First-principles data

Hf2SbTe2 [P21/m] was studied in r2SCAN+rVV10, where its resistivity times mean free path along worst axis equals 68.3 ×10⁻¹⁶ Ω m².

La2ScPt3Sn4 [P-4m2, no. 115] was studied in r2SCAN meta-GGA, where its resistivity times mean free path along worst axis equals 82.9 ×10⁻¹⁶ Ω m².

Within r2SCAN meta-GGA, Ca6PdAg2 [Immm, no. 71] is found to have a resistivity times mean free path along worst axis of 32.3 ×10⁻¹⁶ Ω m².

Within r2SCAN meta-GGA, Sc3Mg [Immm] is found to have a resistivity times mean free path along worst axis of 29.0 ×10⁻¹⁶ Ω m².